At the r2SCAN+U level, VCuLiO4 [Imma] shows a field gradient Vzz (Li) of 0.145 ×10²¹ V/m², a field gradient's asymmetry (Li) of 0.20, a quadrupole coupling size (Li) of 0.140 MHz, a highest NQR line (Li) of 0.070 MHz, a field gradient Vzz (Cu) of -17.9 ×10²¹ V/m² and a field gradient's asymmetry (Cu) of 0.01.